First-principles data

| Formula | System | Theory | Remark | Result |
|---|---|---|---|---|
| interstitially incorporated O2 molecule in amorphous indium-gallium oxide (In:Ga molar ratio of 1:1) | site by a void, relaxed structure for q = 0: triplet O2, zero metal coordination on each O | HISS | a learned potential made the glass; not checked against measurements, and a related check on crystals missed; one site in one model; includes a lasting rearrangement of the glass | effective Hubbard correlation energy U of the defect -0.52 eV |
| interstitial O in amorphous In-Zn oxide (In:Zn = 1:5) | at a site where it rests at charge 0 as a peroxide ion, with O bonded to Zn at 2.05 Å, In at 2.39 Å, and O bonded to Zn at 2.03 Å, Zn at 2.22 Å | HISS | a learned potential made the glass; not checked against measurements, and a related check on crystals missed; a single hole may be bound too weakly; one site in one model | effective Hubbard correlation energy U of the defect -1.31 eV |
| H interstitial near the interfaces of Hf0.5Zr0.5O2 on SiO2 on Si(001) | 0.3 Å into the amorphous SiO2 from interface 4, the lower (001) face of Si against SiO2, bonded to 1 O at charge +1, bonded to 1 Si at charge -1 | DFT (r2SCAN) | one site in one model; its depth differs with its charge; the same calculation in HSE06 missed its lab check | U_eff = E(q+1) + E(q−1) − 2E(q) at q = 0 -1.15 eV |
| nitrided-SiO2/Si(110) | Si dangling bond (backed by three Si, a centre of the Pb family) near the interface, 1.0 Å on the silicon side of interface no. 2 | HISS | one site in one model; the same calculation in HSE06 failed its lab check | U_eff = E(q+1) + E(q−1) − 2E(q) at q = 0 1.12 eV |
| N_O defect in amorphous InGaZnO4 with a low mass density of 5.24 g cm⁻³ | O site with d(O–Ga) = 1.82 Å and d(O–In) = 2.15, 2.19 Å in the defect-free cell | HISS | a learned potential made the glass; not checked against measurements, and a related check on crystals missed; a single hole may be bound too weakly; one site in one model | effective Hubbard correlation energy U of the defect 1.46 eV |
| self-trapped holes (a peroxide at charge +2) in amorphous In-Ga-Zn oxide (In:Ga:Zn = 1:1:2) | on atoms within a few Å of an O site at the top of the valence band, originally bonded to Zn at 1.93 Å, Zn at 1.97 Å, Zn at 1.98 Å, Zn at 2.04 Å | DFT (r2SCAN) | a learned potential made the glass; not checked against measurements, and a related check on crystals missed; a single hole may be bound too weakly; one site in one model; the holes would rather be in the valence band | effective Hubbard correlation energy U of the defect -0.19 eV |
| H_i close to the Ge(001)–GeO2 boundary | distance to interface 1 = 0.8 Å, in a-GeO2, CN(O) = 1 at q = +1, CN(O) = 1 at q = -1 | TASK | one site in one model; includes a wider rearrangement of the stack; the H stays a proton, with its electrons on the stack's own atoms; the same calculation in HSE06 missed its lab check | U_eff = E(q+1) + E(q−1) − 2E(q) at q = 0 -0.52 eV |
| (O2)_i in a-Ga2O3 | site by a void, relaxed structure for q = 0: triplet O2, zero metal coordination on each O | HISS | a learned potential made the glass; not checked against measurements, and a related check on crystals missed; one site in one model | effective Hubbard correlation energy U of the defect 0.48 eV |
| O-vacancy defect near the interface of an amorphous HfO2 film on amorphous InGa3Zn2O8 | interface 1, depth 6.3 Å into a-InGa3Zn2O8, CN(Ga) = 2, CN(In) = 1 | hybrid DFT (HSE06) | one site in one model; a nearby site is lower; a lower state of another sort isn't counted; a lower structure may be missing; this method missed its lab check | U_eff = E(q+1) + E(q−1) − 2E(q) at q = +1 -1.41 eV |
| N on O's site in amorphous In-Ga-Zn oxide (In:Ga:Zn = 2:2:1) | at an O site originally bonded to Ga at 1.79 Å, In at 2.10 Å, In at 2.12 Å | HSE06 (relaxed in HSE06) | a learned potential made the glass; not checked against measurements, and a related check on crystals missed; one site in one model | effective Hubbard correlation energy U of the defect 1.17 eV |
| nitrogen vacancy near the interface of silicon (001) with Si4O5N2 | distance to interface 1 = 2.1 Å, in a-Si4O5N2, Si coordination number 3 | HISS | one site in one model; the defect moves or rebonds away from this site; includes a wider rearrangement of the stack; not converged with the cell's size; the same calculation in HSE06 missed its lab check | U_eff = E(q+1) + E(q−1) − 2E(q) at q = 0 0.41 eV |
| nitrogen vacancy near the interface of silicon (001) with Si2N2O | distance to interface 2 = 3.2 Å, in a-Si2N2O, Si coordination number 3 | HISS | one site in one model; the same calculation in HSE06 missed its lab check | U_eff = E(q+1) + E(q−1) − 2E(q) at q = 0 -0.44 eV |
| amorphous indium zinc oxide (In:Zn = 5:1 in atomic ratio) with interstitial oxygen | at a site where it rests at charge 0 as a peroxide ion, with O bonded to Zn at 1.98 Å, Zn at 2.05 Å, In at 2.22 Å, and O bonded to Zn at 2.01 Å, In at 2.42 Å, In at 2.44 Å | DD-PBE0 | a learned potential made the glass; not checked against measurements, and a related check on crystals missed; a single hole may be bound too weakly; one site in one model; includes a lasting rearrangement of the glass | effective Hubbard correlation energy U of the defect -1.06 eV |
| N dopant at the O site of amorphous In-Ga-O with cation ratio In:Ga = 3:1 | first shell of the O site before the defect is introduced: Ga at 1.91 Å, In at 2.20, 2.21 and 2.33 Å | HSE06 (relaxed in HSE06) | a learned potential made the glass; not checked against measurements, and a related check on crystals missed; one site in one model | effective Hubbard correlation energy U of the defect -1.26 eV |
| oxygen vacancy near the interface of silicon (001) with HfSiO4 | defect 0.4 Å deep in amorphous HfSiO4 from its interface (no. 1) with the top surface of (001)-oriented Si, at a site with bonds to 1 Hf and 1 Si | hybrid DFT (HSE06) | one site in one model; a lower structure may be missing; this method missed its lab check | U_eff = E(q+1) + E(q−1) − 2E(q) at q = +1 -0.01 eV |
| O-vacancy defect near the interface of an amorphous HfO2 film on amorphous InGaZn4O7 | mixed Ga/Hf/Zn coordination (1/1/1), 0.6 Å inside a-InGaZn4O7 from interface 1 | DFT (r2SCAN) | one site in one model; a nearby site is lower; a lower state of another sort isn't counted; includes a wider rearrangement of the stack; not converged with the cell's size; a lower structure may be missing; the same calculation in HSE06 missed its lab check | U_eff = E(q+1) + E(q−1) − 2E(q) at q = +1 -0.69 eV |